bare Cu(100), ordered monolayer of the alkyne C14H26 (R-C≡CH → RCC* + ½ H2, R = dodecyl), 5.26 molecules per nm², 2 per cell | optB88-vdW on rev-vdW-DF2 geometries (remark: not checked against measurements) | ΔE<sub>rxn</sub> per molecule (vs uncoated surface + gas, negative if favourable): -2.29 eV
Si0.5Ge0.5(100)-(2×1), with one Cl on each dimer atom, etch step (*Si)2GeCl2 + Cl(g) → (*Si)GeCl3 + *Si• (Cl• breaking the Ge-Si back bond, from the Ge side; once the site has reacted with 1 Cl2), at a site where one Ge atom starts bonded to Cl at 2.14, Cl at 2.24, Si at 2.37, Si at 2.46 Å, 1.22 nm² cell | RPBE//r2SCAN+rVV10 (remark: not checked against measurements; includes the strain of a crowded layer; one random arrangement of the alloy; without the halogen atom's spin-orbit coupling) | adsorption energy before reaction (negative if bound): -0.12 eV
amorphous InGaZnO<sub>4</sub> with a low mass density of 5.53 g cm⁻³, Ga atom (neighbours O at 1.80, 1.89 and 1.90 Å; H at 1.58 Å; nearest metal In at 3.05 Å; 1.58 Å from the defect) at an O vacancy holding one H (charge +1; as H on metal; the missing O was bonded to 1 In, 2 Ga and 1 Zn; nearest metals Ga at 1.7 Å, In at 2.5 Å, Ga at 2.6 Å, Zn at 2.7 Å and Ga at 3.4 Å) | r2SCAN (remark: such values missed their lab check; a learned potential made the glass) | ⁷¹Ga quadrupole coupling constant (C_Q): -25.6 MHz | quadrupolar asymmetry parameter η<sub>Q</sub>: 0.30
gaseous IrF(CO)⁺, cation of: carbonylfluoroiridium | ωB97M-V//ωB97X-D3(BJ) | ground state multiplicity M: 2
Cp(ads) → cyclo[CCHCHCHCH](ads) + H(ads) on the Al-terminated (110) surface of Al<sub>3</sub>Ta | RPBE//rev-vdW-DF2 | forward barrier E<sub>a</sub>,fwd, referenced to the adsorbed reactant: 1.75 eV
reaction C6H6* → cyclo[CCHCHCHCHCH]* + H* on Si-terminated hexagonal MoSi2(10-11) | r2SCAN+rVV10//rev-vdW-DF2 (remark: the same calculation in rev-vdW-DF2 missed its lab check) | forward barrier E<sub>a</sub>,fwd, referenced to the adsorbed reactant: 0.93 eV | transition-state energy relative to the gas-phase reactant: 0.42 eV
rhombohedral YOF, B<sub>i</sub> | r2SCAN | net atomic charge of B from Bader analysis, defect charge state +3: 2.37 e | net atomic charge of B from Bader analysis, defect charge state +1: 0.97 e | net atomic charge of B from Bader analysis, defect charge state 0: 0.52 e | net atomic charge of B from Bader analysis, defect charge state -1: -0.20 e | net atomic charge of B from Bader analysis, defect charge state -2: -0.61 e | net atomic charge of B from Bader analysis, defect charge state -3: -1.01 e
polar orthorhombic (Pca21) ZrO2 with Gd on 12.5% of the cation sites, Ti on 6.25% of the cation sites and compensating vacancies on 3.12% of the O sites, stress-free, one quasi-random Zr26Gd4Ti2O62 cell | r2SCAN+rVV10 (remark: the polar phase is strongly distorted) | effective number of nearest neighbors of Gd: 7.0 | d<sub>mean</sub>(Gd), bond length: 2.323 angstrom | effective number of nearest neighbors of Zr: 6.6 | d<sub>mean</sub>(Zr), bond length: 2.143 angstrom | effective number of nearest neighbors of Ti: 5.3 | d<sub>mean</sub>(Ti), bond length: 1.955 angstrom
Sr<sub>3</sub>Rh<sub>8</sub>B<sub>6</sub> (Fmmm), structure optimized with r2SCAN, axes chosen so that c > b > a | LAK | ballistic-limit conductance per cross-sectional area, current crossing the (111) plane: 0.329 ×10¹⁵ S/m²
AlN (wurtzite), Zr content 6.25% of cation sites, compensating cation vacancies 2.08% of cation sites, (0001) film, -1% biaxial strain, one Al<sub>44</sub>Zr<sub>3</sub>N<sub>48</sub> SQS | PBEsol (remark: the same calculation in HSE06 missed its lab check) | calculated bandgap (counting any defect levels): 2.41 eV
α-quartz SiO<sub>2</sub>, Li<sub>i</sub>–Al<sub>Si</sub> complex, charge 0, C2 symmetry, local vibrational mode: the only one, mostly of atoms other than the defect's Al, in a phonon gap | PBEsol at r2SCAN's lattice (remark: its lab check passed, but had no case like this) | harmonic frequency: 997 cm-1
the aqueous oxidation of the Si-H bond of Si(OH)2F-H by HO2⁻, 3 further explicit waters, etchant at 1 mol/L, multistep oxidation | ωB97M-V/SMD//B3LYP-D4 (remark: this method missed its lab check) | G<sub>rel</sub> of the reactant complex (RC) at 25 °C, with the infinitely separated reactants set to zero: -24.4 kJ mol⁻¹ | relative Gibbs energy of TS1 (Si-O formation, 25 °C, separated reactants taken as zero): 11.2 kJ mol⁻¹ | free energy of the adduct intermediate relative to the isolated reactants at 25 °C: -26.1 kJ mol⁻¹ | G(product complex) − G(separated reactants) at 25 °C: -464.8 kJ mol⁻¹